DFT results

## clean monoclinic HfO₂(001) surface, C atom (bonded to 3 C and Ru) of intact adsorbed Ru(EtCp)2, at a coverage of 0.95/nm²
HSE06 ΔSCF on r2SCAN+rVV10 geometries results
remark: not checked against measurements; the surface is metastable, as it has a lower form; partly dissociated, with a bond stretched by over 18%; a bond of the surface opens
core-level C 1s binding-energy shift (relative to C bonded to 3 C and Ru in gaseous Ru(EtCp)2): 0.70 eV